Simulation summary

When C on O's site with added F near the interface of amorphous Al2O3 on amorphous InGaZnO4 (2.8 Å into the amorphous InGaZnO4 from interface 1) is calculated with r2SCAN (remark: one site in one model; includes a wider rearrangement of the stack; an unsure charge correction; not checked against measurements), the binding energy (positive if bound) relative to interstitial F 6.3 Å into the amorphous InGaZnO4, Fermi level at the VBM of amorphous InGaZnO4 is 0.82 eV, the E_b(F) referenced to F interstitial 6.3 Å inside a-InGaZnO4, bound > 0, E_F = midgap of a-InGaZnO4 is 0.82 eV and the binding energy relative to interstitial F 6.3 Å into amorphous InGaZnO4, bound positive, Fermi level at the amorphous InGaZnO4 conduction band edge is 0.82 eV.